DFT results

The reaction Si-O + H2S → Si-SH + H-O of one molecule with one Si-O bond in amorphous HfSiO4 (at one 1.62 Å bond picked as typical, with the attacked Si bonded to 4 O, and the leaving O to 2 Si at an angle of 138° to the bond, with the molecule beside it, before it reacts) was studied in r2SCAN+rVV10 (remark: a learned potential made the glass), where its distance from the attacked Si to the leaving O equals 1.62 Å, its distance from the attacked Si to the molecule's S equals 4.18 Å, its distance from the molecule's S to the transferred H equals 1.33 Å and its distance from the leaving O to the transferred H equals 2.69 Å.